compound	space group	functional	formation energy [eV/atom]
monoclinic CuInSn	Cm, monoclinic	DFT-LDA	-0.04
tetragonal Mg4YNbO8	I-4, tetragonal	GGA-PBE	-2.72